With r2SCAN, we obtain for IrMn5 [Cmmm, no. 65] a resistivity × MFP, worst axis of 39.6 ×10⁻¹⁶ Ω m² and a spin polarization of the current of 0.0 %.

Calculations on Rh2TaZn [I4/mmm, no. 139] with r2SCAN yield a Ta 5d orbital occupancy per atom of 3.9, an EF-referenced center of mass of the occupied Ta 5d partial DOS of -3.77 eV, a Rh 4d orbital occupancy per atom of 8.4, an EF-referenced center of mass of the occupied Rh 4d partial DOS of -3.52 eV, a Zn 3d orbital occupancy per atom of 10 and an EF-referenced center of mass of the occupied Zn 3d partial DOS of -7.69 eV.

Calculations on La3Mg [P4/mmm] with r2SCAN yield a mean atoms-in-molecules (AIM) basin volume for La of 35.8 Å^3 and a mean atoms-in-molecules (AIM) basin volume for Mg of 29.8 Å^3.

With r2SCAN, we obtain for LaPtSn3 [Cmmm, no. 65] a resistivity × MFP, worst axis of 82.7 ×10⁻¹⁶ Ω m².

With r2SCAN, we obtain for ScPt2 [Pnma] an EFG tensor eigenvalue Vzz for Sc of 1.63 ×10²¹ V/m², an asymmetry parameter of the electric field gradient at Sc of 0.91, a Sc quadrupolar coupling constant CQ (absolute value) of 8.70 MHz and a highest pure quadrupole resonance frequency of scandium of 1.70 MHz.

Calculations on MnO4Sb [Pbcn, no. 60] with r2SCAN+U yield a saturation magnetisation μ_0M_s of 0.70 T.

With r2SCAN, we obtain for Ba2MgZn3Si4 [P-4m2] a volume-normalised absorption cross-section of a small spherical particle in water over 400–700 nm of 11 μm²/μm³ and a volume-normalised absorption cross-section of a small spherical particle in water over 700–1350 nm of 7.0 μm²/μm³.

Calculations on Y3Ag3ZrTe8 [R-3m] with r2SCAN+rVV10 yield an elastic shear modulus of 16.1 GPa, an E-modulus of 43.4 GPa, a Poisson's coefficient ν of 0.35, a D_calc of 6.26 g cm⁻³, a B of 47.1 GPa and a universal anisotropy index A^U of 1.4.

Calculations on BaRhCu2 [R3m] with r2SCAN yield a bulk elastic modulus of 68 GPa.

With r2SCAN+rVV10, we obtain for MoNb4Se10 [R3m, no. 160] a Nb 4d orbital occupancy per atom of 4.1, a Mo 4d orbital occupancy per atom of 5.2, an EF-referenced center of mass of the occupied Mo 4d partial DOS of -2.89 eV, a Se 4p orbital occupancy per atom of 4.3 and an EF-referenced center of mass of the occupied Se 4p partial DOS of -3.11 eV.

With r2SCAN shifted to the HSE06 gap, we obtain for KAl5S8 [C2/m] a long-wavelength refractive index of 2.36, an optical permittivity ε_opt of 5.58, a real refractive index (589 nm) of 2.46, a zero-frequency electronic birefringence Δn(0) of 0.026, a birefringence Δn at 589 nm of 0.034 and an Abbe number Vd of 20.

With r2SCAN, we obtain for Ba2O6SrTa [P2_1/c, no. 14] an enthalpy of formation of -3.0 eV/atom.